First-principles data

| Compound | Symmetry | System | Method | Remark | Bulk modulus [GPa] | experiment |
|---|---|---|---|---|---|---|
| SiH | P-3m1, No. 164 | - | rev-vdW-DF2 | - | 25 | - |
| Ba2SbNbO6 | P4/mmm, No. 123 | - | MACE-MPA-0 (machine-learned potential) | - | 105 | - |
| K4Au6S5 | P31m | - | PET-OMat-S (machine-learned potential) | - | 8 | - |
| W (tungsten) | - | - | PET-OMAD-S (machine-learned potential) | - | 295 | bulk modulus = 311 GPa (bcc) |
| NaHMn2O5 | Cm | - | SevenNet-0 (machine-learned potential) | not the ground state | 50 | - |
| L12 TiPd3 | - | - | EAM (force field) | - | 142 | - |
| Bi2O2Te (bismuth oxytelluride) | I4/mmm, No. 139 | keeping the Bi2O2Se lattice | DFT-PBE | - | 102 | - |
| ordered CdSe0.2Te0.8 | I4/mmm, No. 139 | - | PET-OMAD-S (machine-learned potential) | - | 55 | - |
| Mg2Cd2Zn3Te7 | R3m, No. 160 | - | SevenNet-0+D3(BJ) (machine-learned potential) | - | 43 | - |
| Ba2ZrSnO6 | P4/mmm, No. 123 | - | DFT-PBEsol | - | 159 | - |
| Zn2HfGeO6 | R3 | - | SevenNet-0 (machine-learned potential) | - | 196 | - |
| Pd2Si (palladium silicide) | Fm-3m, No. 225 | - | MACE-MPA-0 (machine-learned potential) | - | 137 | - |
| ScZrC2 | R-3m, No. 166 | - | SevenNet-0 (machine-learned potential) | - | 205 | - |
| LiH | Fm-3m | - | PET-OMAD-S (machine-learned potential) | - | 37 | bulk modulus = 32.35 GPa (298 K, adiabatic) |
| LaPbAlNbO6 | P4_2/mmc, No. 131 | - | MACE-MPA-0 (machine-learned potential) | - | 189 | - |
| PdSe (palladium(II) selenide) | Fm-3m, No. 225 | - | DFT-PBEsol | - | 131 | - |
| Ti3Ag | Pm-3m | - | DFT-PBE | - | 115 | - |
| AlCu | P4/mmm, No. 123 | - | DFT (LDA) | - | 133 | - |
| ordered Ga0.5Al0.5P | P3m1, No. 156 | - | MACE-MPA-0 (machine-learned potential) | - | 87 | - |
| LuAl3O6 | R3, No. 146 | - | DFT-PBE | - | 188 | - |
| ordered In0.5Ga0.5P0.5As0.5 | Pmm2, No. 25 | - | DFT-PBEsol | - | 68 | - |
| TaNb2P3 | P-3m1, No. 164 | - | MACE-MPA-0 (machine-learned potential) | - | 158 | - |
| spinel nickel indium sulfide | - | - | PET-OMat-S (machine-learned potential) | - | 69 | - |
| TiWCo3Ni3 | Pmm2, No. 25 | - | PET-OMat-S (machine-learned potential) | - | 218 | - |
| PbCdSSe | R3m, No. 160 | - | MACE-MPA-0 (machine-learned potential) | - | 49 | - |
| cubic PbTiO3 | Pm-3m | started as Pm-3m | MACE-MPA-0 (machine-learned potential) | - | 176 | PbTiO3 (tetragonal perovskite, P4mm): bulk modulus = 85.7 GPa (X-ray diffraction) |
| Co2P | Fm-3m | - | MACE-MPA-0 (machine-learned potential) | - | 208 | - |
| PtIn2 | I4/mcm | - | DFT-PBE | - | 90 | - |
| rutile (titanium dioxide) | - | - | SevenNet-0 (machine-learned potential) | - | 205 | bulk modulus = 224 GPa (rutile) |
| InAlS3 | P6_3/mmc, No. 194 | - | DFT (LDA) | - | 89 | - |
| Fe5Co4Pt2Ni3 | P4mm, No. 99 | - | EAM (force field) | - | 191 | - |
| Au (gold) | - | - | LAK | - | 100 | bulk modulus = 180 GPa (fcc) |